Computed values

F6 Lu1 Rb2 Tl1 (P2$_1$, #4) by HSE → calculated direct band gap 5.37 eV, density 5.36 g/cm^3
SnCl$_2$ (tin(II) chloride) (Cm, #8) by HSE → calculated direct band gap 3.94 eV [measured: SnCl2 (Pnma): band gap 3.9 eV]